Computed values

amorphous SiO2 with 4.1 OH per nm², carrying the product of O-H* + MoCp2H2 → O-MoH(C5H5)2* + H2, reaction MoH(C5H5)2* + H2 → MoH2(C5H5)* + CpH, 1.45 nm² supercell, gas pressure 10 Pa by transition-state theory on HSE06-D3(BJ)//r2SCAN+rVV10 (remark: not checked against measurements; from a constrained structure, not a true saddle; one patch of a glass that a learned potential made; the precursor's own reaction is doubtful; the slab has a lower form; with estimated vibrations) → base-10 logarithm of the per-site net rate in s⁻¹ at 150 °C, assuming no competing reactions -18.7, base-10 logarithm of the per-site net rate in s⁻¹ at 250 °C, assuming no competing reactions -14.5, base-10 logarithm of the per-site net rate in s⁻¹ at 350 °C, assuming no competing reactions -11.6, base-10 logarithm of the per-site net rate in s⁻¹ at 450 °C, assuming no competing reactions -9.6